Within PBEsol, trigonal Al2 Mg1 Pt9 in No. 164 (on the lattice of Pt9Al2Ga) is found to have a frequency of the lowest Γ-point optical mode (negative values denote imaginary frequencies) of 44.44 cm⁻¹.
Mo2Ru3Al in P4/mmm was studied in HSE06, where its formation energy per atom equals -0.24 eV per atom.